Calculated properties

Quantum ESPRESSO (PBE, equivalent core) run on S-bridged Si dimer terminated by H (left) and OH (right) at a strain of +0.5% finished: core-level shift (CLS) of O 1s = 0.08 eV, Si 2p CLS (left atom) = 0.49 eV